Calculated properties

| Crystal | Space group | Case | Method | Calculated VBM–CBM gap [eV] |
|---|---|---|---|---|
| Ti$_{12}$SnPb$_3$ | Imm2 | - | vdW-DF-C09 | 0.00 |
| CaAu$_2$GaAl | - | film, in (100) orientation,, about 8 Å thick, with magnesium in place of the outermost aluminum | HSE06 | 0.00 |
| ZrZn$_2$Sb | I$\bar{4}$m2 | (100) surface, 4.0 Å thick film | r2SCAN | 0.00 |
| Mg3Ga | - | (111) film, about 12 Å thick, with In for the outermost Ga | HSE06 | 0.00 |